First-principles data

When tetragonal Cu2MgSnSe4 (space group I-42m, tetragonal) is calculated with HSE06, the calculated lowest direct bandgap is 0.96 eV.
When Cd4ZnO5 (space group R3m) is calculated with r²SCAN, the elastic shear modulus is 17 GPa and the Young's modulus of elasticity is 49 GPa.
We ran r²SCAN on the (0001) surface of Zr4SiC3 (space group P63/mmc) and found that its specific surface energy is 2.24 J/m^2.
When tetragonal CoSn2(301) (space group I4/mcm, tetragonal) is calculated with r²SCAN, the work function is 4.31 eV.
We ran r²SCAN on orthorhombic Cs3Au7 (space group Cmmm, orthorhombic) and found that its calculated density is 10.22 g cm⁻³, its energy above the convex hull of competing phases is -17 meV atom⁻¹, its cohesive energy is 2.91 eV per atom and its Fermi-level density of states is 0.21 per eV per atom.
When monoclinic Ba2Ru3O10(001) (space group C2/m, monoclinic) is calculated with r²SCAN, the ionization potential is 5.20 eV.
When Sc2(SO4)3 (R-3) is measured, the formation enthalpy is -881 kcal/mol (298 K, solution calorimetry). We ran r²SCAN on Sc2(SO4)3 (space group R-3) and found that its E_f is -2.25 eV per atom.
When HgZn2Te3 (space group Imm2) (temperature: 600, bands: hse06, carriers: holes, doping: 19) is calculated with AMSET without the carriers' screening of phonons (r²SCAN's bands fitted to HSE06's, with spin-orbit coupling), the Seebeck coefficient calculated with AMSET at 600 K and a hole concentration of 10¹⁹ cm⁻³ is 356 μV/K, the AMSET power factor S²σ at optimal hole doping at 600 K is 12.0 μW/(cm K²), the AMSET best-axis power factor S²σ at optimal hole doping at 600 K is 13.8 μW/(cm K²), the AMSET p-type PF_best/PF_worst at 600 K and the optimal doping for the best axis is 1.3 and the figure of merit zT at 600 K and optimal hole doping, using an assumed value of κl is 0.48.
We ran HSE06 on triclinic Sr3Ge2B6O16 (space group P-1, triclinic) and found that its calculated lowest direct bandgap is 6.73 eV and its calculated band gap with SOC is 6.61 eV.
When monoclinic Fe5SiO8 (space group P21/c, monoclinic) is calculated with r²SCAN+U (remark: with a line 82% as strong at 424 cm⁻¹), the strongest IR peak wavenumber is 814 cm-1.
When hexagonal NaLi3Sr2Cd12(10-13) (space group P-6m2, hexagonal) is calculated with r²SCAN, the specific surface energy is 0.66 J/m^2.
When trigonal ZrTa2C3 (space group P-3m1, trigonal) is calculated with r²SCAN, the calculated density is 11.59 g cm⁻³, the energy above the convex hull of competing phases is -1 meV atom⁻¹, the cohesive energy is 8.24 eV per atom and the Fermi-level density of states is 0.26 per eV per atom.